Computed values

hexagonal carborundum in P$\bar{6}$m2, -2% strain applied along the [1$\bar{1}$00] axis
functional: rev-vdW-DF2
harmonic average of the effective mass of holes over crystal directions: 0.735 mₑ
strain energy: 8.076 meV/atom
σ (uniaxial, tension positive): -9.276 GPa
lab value: SiC (6H, P63mc): hole mass = 1 m_e (p-type, Hall measurements)

monoclinic ordered WS$_{1.25}$Se$_{0.75}$ in Cm
functional: PBE+D3(BJ)
harmonic average of the effective mass of holes over crystal directions: 0.703 mₑ

SrCaHf2O6 in Fm-3m, on the lattice of SrCaTi2O6
functional: DFT (PBEsol)
harmonic average of the effective mass of holes over crystal directions: 0.531 mₑ

LiF in Fm-3m
functional: GLLB-SC
remark: doubtful
harmonic average of the effective mass of holes over crystal directions: 2.823 mₑ

trigonal ordered Cd$_{0.5}$Zn$_{0.5}$Se in P3m1
functional: DFT (PBE)
harmonic average of the effective mass of holes over crystal directions: 0.203 mₑ

monoclinic Cd1 Mg1 O6 Zn4 in Cm, -2.4% strain applied along the [010] axis
functional: mBJ
harmonic average of the effective mass of holes over crystal directions: 1.152 mₑ

GeSiO4 in Cmmm, -1% biaxial strain in the (001) plane
functional: mBJ
harmonic average of the effective mass of holes over crystal directions: 1.429 mₑ

rhombohedral Bi1 Li2 O6 Sb1 in R3, lattice fixed to that of Li$_2$BiAsO$_6$
functional: DFT (PBE)
remark: doubtful
harmonic average of the effective mass of holes over crystal directions: 2.671 mₑ

monoclinic hafnium trisulphide in P2$_1$/m, +4.5% (001) biaxial strain, out-of-plane dimension fixed
functional: PBE+D3(BJ)
remark: doubtful
harmonic average of the effective mass of holes over crystal directions: 0.842 mₑ

orthorhombic Cs1 Hg1 Se3 Y1 in Cmcm, +2% (001) biaxial strain, out-of-plane dimension fixed
functional: DFT (r2SCAN)
harmonic average of the effective mass of holes over crystal directions: 0.509 mₑ
strain energy: 4.288 meV/atom
half-trace of the in-plane stress tensor (compression negative): 1.077 GPa

orthorhombic Cd2 Hg1 S2 Se1 in Imm2
functional: TASK
harmonic average of the effective mass of holes over crystal directions: 0.341 mₑ

cubic K3Sb in Fm-3m
functional: PBE+D3
remark: doubtful
harmonic average of the effective mass of holes over crystal directions: 0.422 mₑ